Crystal	Symmetry	System	Method	Remark	Result
TiCo2Al	-	(100) thin film, about 9 Å thick (on the ordered crystal's own axes), with Ni for the outermost Al	r²SCAN	doubtful	theoretical band gap 0.00 eV
KAgSe	P4/nmm	-	r²SCAN	-	bulk modulus 32 GPa